According to CCSD(T)//ωB97X-D3(BJ), gaseous GaBr3(SMe2) (name: tribromo(dimethyl sulfide)gallium) (remark: not checked against measurements) has a vertical IE of 10.07 eV, a first adiabatic ionization energy of 9.42 eV, an EA_ad (anion is a loosely bound fragment complex) of 1.16 eV and a VDE (anion optimizes to a loose complex of fragments) of 3.36 eV.